| compound | symmetry | method | energy of formation [eV per atom] |
|---|---|---|---|
| Ba2Pt4InAs3 | P-4m2, no. 115 | r2SCAN meta-GGA | -0.80 |
| Cr3Ni2Rh6 | P-1, no. 2 | r2SCAN meta-GGA | -0.05 |
| FePt2 | I4/mmm, no. 139 | r2SCAN meta-GGA | -0.31 |
| Cs4MnF6 | R-3c, no. 167 | r2SCAN+U | -2.94 |
| K2Mg(SO4)2·2H2O | P-1 | r2SCAN meta-GGA | -1.77 |
| Cr5Si3B | P63/mcm, no. 193 | r2SCAN meta-GGA | -0.23 |
| C18F16 | P-1, no. 2 | r2SCAN+rVV10 | -0.86 |
| YPd4P2 | Cmmm | r2SCAN meta-GGA | -0.88 |
| AgAuZn5 | P4/mmm, no. 123 | r2SCAN meta-GGA | -0.06 |
| TiInBi | Ima2, no. 46 | r2SCAN meta-GGA | -0.11 |
| Hf2Pd9Ag | P4/mmm | r2SCAN meta-GGA | -0.63 |
| Li4SrAs2 | R-3m, no. 166 | r2SCAN meta-GGA | -1.00 |
| KNa(O2)2 | P2/c, no. 13 | r2SCAN meta-GGA | -0.88 |
| K6Si2O7 | P21/c, no. 14 | r2SCAN meta-GGA | -2.37 |
| C2H5N9Te | P21/c | r2SCAN+rVV10 | 0.34 |
| ReTe2Cl12 | P-1, no. 2 | r2SCAN+rVV10 | -0.85 |
| In2(C2O4)(SeO3)2·4H2O | P-1, no. 2 | r2SCAN+rVV10 | -1.21 |
| CsTl(SeO4)2 | R-3, no. 148 | r2SCAN meta-GGA | -0.98 |
| Y2MgNi3Ge4 | P-4m2, no. 115 | r2SCAN meta-GGA | -0.66 |
| Ba2Pd2SbAs | P-6m2 | r2SCAN+rVV10 | -1.03 |
| CoV3S8 | P63mc | r2SCAN meta-GGA | -0.81 |
| CaLa5In4 | P4/mmm, no. 123 | r2SCAN meta-GGA | -0.49 |
| Si6O7Cl10 | P21/m, no. 11 | r2SCAN+rVV10 | -2.19 |
| Pd2Cu3Zn4 | C2/m, no. 12 | r2SCAN meta-GGA | -0.29 |
| Ca8Bi5S | I-4, no. 82 | r2SCAN+rVV10 | -1.20 |
| Mn3Au5 | C2/m, no. 12 | r2SCAN meta-GGA | -0.26 |
| ScMg3Cu8 | P3m1 | r2SCAN meta-GGA | -0.17 |
| Co3(P2O7)2 | P21/c, no. 14 | r2SCAN+U | -2.03 |
| Zr2RhAl | Amm2, no. 38 | r2SCAN meta-GGA | -0.63 |
| TiFeRh2 | P4/mmm, no. 123 | r2SCAN meta-GGA | -0.57 |
| C5H5O3N | P-1 | r2SCAN+rVV10 | -0.37 |
| Rb3Zn2MnF9 | P-3m1, no. 164 | r2SCAN+U | -2.90 |